crystal	space group	system	method	bond length r(C–N) in the defect centre [Å]	net integrated spin magnetization [μB]
2H-tungsten disulfide	P6₃/mmc, #194	defect pair of a C dopant on a S site and a N dopant on a S site (C_S–N_S), 2H polytype, at the measured lattice, charge -1, C3v symmetry	r2SCAN	1.659	0